First-principles data

With r2SCAN, we obtain for Cu₂AgAu₈ (Cmmm, #65) a cell volume per atom of 17.1 Å^3/atom.

With r2SCAN+rVV10, we obtain for C₃₂H₄₀N₂O₄ (P1, #1) a cell volume per atom of 8.3 Å^3/atom.

Calculations on Cs₄FeO₄ (P2₁/c, #14) with r2SCAN+U yield a cell volume per atom of 24.0 Å^3/atom.

With r2SCAN, we obtain for Ti₅Ru₄Au (P4/mmm, #123) a cell volume per atom of 15.0 Å^3/atom.